formula  case  method  remark  electron affinity (EA) [eV]
silicon monophosphide  isolated sheet, bilayer, 180° twist, P on top of Si  HSE06+D3  -  4.4
Po2Bi2S  isolated sheet  rev-vdW-DF2  -  4.5
PbAt2  isolated sheet  rev-vdW-DF2  -  4.0
ordered InSe0.5S0.5  isolated sheet, parallel-stacked bilayer, S on top of Se  r²SCAN+D3(BJ)  doubtful  4.3
boron monoselenide  isolated sheet, parallel-stacked bilayer, Se on top of B  N12-SX  -  2.5
SnHgSe2  sheet  rVV10  doubtful  4.8
zinc tin trioxide  isolated sheet, 2L, θ = 180°, O aligned over a deeper O atom  HSE06+D3(BJ)  doubtful  6.0